When a surface Mo atom (bonded to 10 Mo, and to C and Ru of the adsorbate; 0.1 Å above the adsorbate-free surface's top heavy atom) beside intact adsorbed (benzene)(1,3-cyclohexadiene)ruthenium on bare Mo(110) (coverage 0.89 per nm²) is calculated with RPBE ΔSCF on r2SCAN+rVV10 geometries (remark: its lab check passed, but had no case like this; partly dissociated, with a bond stretched by over 18%), the Mo 3d5/2 binding energy (referenced to the Fermi level, calibrated to one measured line) is 227.87 eV and the Mo 3d5/2 binding energy shift relative to the substrate peak is -0.03 eV. We ran r2SCAN ΔSCF on r2SCAN+rVV10 geometries on a Mo atom (bonded to 5 Cl, and to Al of the surface) of intact adsorbed MoCl5 on uncovered (111) face of aluminum (coverage 0.91 × 10¹⁴ cm⁻²) (remark: its lab check passed, but had no case like this; may be in another magnetic state; its calibration, in a metal, may not carry over; less sure for a transition metal in a compound) and found that its Mo 3d5/2 binding energy (referenced to the Fermi level, calibrated to one measured line) is 227.32 eV.